Calculated properties

## LaCuAlSi<sub>2</sub> (100) surface (#119), slab thickness = 4.1 Å
HSEsol results
remark: doubtful: it includes the strain energy of another functional's geometry
surface energy: 1.3 J/m²